Simulation summary

crystal; symmetry; system; functional; remark; result
triclinic ordered SrHf0.75Zr0.25O3; P-1; As_O (site 6 of 6), 1 in 24; PBEsol; -; "calculated largest energy gap near the Fermi level 2.040 eV; calculated E_LUMO − E_HOMO 0.323 eV"
NiAs-type CoS(10-10); -; 8.6 Å film; rev-vdW-DF2; -; calculated bandgap 0.00 eV
hexagonal Ta4AuSiC2; P-6m2; -; r2SCAN; -; "lattice constant a 3.201 Å; cell parameter along the c axis 12.86 Å"
tetragonal Mo3Cr(1 1 0); P4/mmm; 6.5 Å film; PBEsol+DMFT; -; calculated bandgap 0.00 eV
tetragonal Ra2ZrO4(0 0 1); I4/mmm; 13.8 Å film; HISS; -; calculated minimum direct band gap 4.300 eV
tetragonal ordered Hf1.5Ti0.5CN; P4/mmm; Ti_Hf× (next to 2 C and 4 N), 32-atom cell; r2SCAN+SOC; -; D(E) averaged from about 0.4 eV below to about 0.4 eV above EF 0.283 states/eV per atom
tetragonal Ag3Cu2(1 1 0); I4/mmm; 7.9 Å film; r2SCAN; -; surface formation energy 1.16 J/m2
monoclinic NbWAl6(0 1 0); C2/m; 5.8 Å film; r2SCAN; -; "⟨dNN⟩ 2.642 Å; film thickness measured between the outermost atomic centers 3.888 Å; shortest interatomic distance d_min 2.564 Å"
orthorhombic RhPtPd2Ga2; Pmc2_1; -; PBEsol; -; cell volume per atom 14.2 Å³ per atom
orthorhombic Sr2ZnO3; Pnma; -; HSE06; -; "lattice constant a 7.242 Å; cell parameter along the b axis 3.479 Å; cell parameter along the c axis 13.94 Å"
monoclinic InSb5Se4Te5; Cm; nanosheet, 2 layers; TASK; doubtful; ionization potential 4.68 eV
rhombohedral CuIrS2(11-20); R-3m; 3.6 Å film; r2SCAN; -; workfunction 4.90 eV
cubic ZrIrPdAl(1 1 0); F-43m; 6.7 Å film; LDA; doubtful: it includes the strain energy of another functional's geometry; surface formation energy 1.79 J/m2
monoclinic Zr3S2Se4; C2/m; nanosheet, 3 layers; HSE06+D3(BJ); -; calculated bandgap 1.20 eV
monoclinic CaAl2O4; P2_1/m; Sn_Al (site 1 of 2), 1 in 8; HSE06; -; substitution energy 6.87 eV
Na2HgSe2; I4/mmm; neutral Hg vacancy, 25-atom cell; LDA; doubtful: the moment doesn't fit the electron count, so bands are partly filled on this k-mesh; "cell spin magnetic moment 1.877 μB; largest on-site spin moment 0.502 μB"